Within HSE06@PBE, the (010) surface of Mg2Be4P3N in Cm (7.0 Å film) is found to have an electron affinity of 3.1 eV.
Within r2SCAN, the (11-20) ordered Hg0.5Zn0.5Se0.5Te0.5 surface in P3m1 (d_slab = 8.5 Å) is found to have an electron affinity of 4.0 eV.
The (11-20) surface of BeZn2S3 in P3m1 (7.3 Å film) was studied in rSCAN, where its electron affinity equals 3.0 eV.
Within LDA, a sheet of W2MoS3Se3 in Cm (1 layer) (remark: doubtful) is found to have an electron affinity of 3.6 eV.
Within vdW-DF-C09, an ultrathin sheet of ordered GaSe0.5S0.5 in P-3m1 (4 layers thick) is found to have an electron affinity of 4.0 eV.
Within PBE, the (11-20) ordered HgSe0.4Te0.6 surface in R3m (d_slab = 6.9 Å) is found to have an electron affinity of 4.4 eV.
Within HSE06, an ultrathin sheet of MgP2SnS6 is found to have an electron affinity of 3.5 eV.
Within PBE, the (110) chalcopyrite CuGaSe2 surface in I-42d (d_slab = 10.1 Å) is found to have an electron affinity of 4.3 eV. Experiment gives CuGaSe2 (I-42d) an electron affinity of 4 eV.
Within PBE, a sheet of HfSSe (remark: doubtful) is found to have an electron affinity of 5.1 eV.
the (010) ordered In0.2Ga0.8P surface in Cm (d_slab = 3.9 Å) was studied in r2SCAN, where its electron affinity equals 3.6 eV.
the (11-20) ordered Cd0.5Zn0.5O surface in R3m (d_slab = 5.1 Å) was studied in PBEsol+D3, where its electron affinity equals 4.3 eV.
Within HSEsol, a sheet of In2SeS (remark: doubtful) is found to have an electron affinity of 4.5 eV.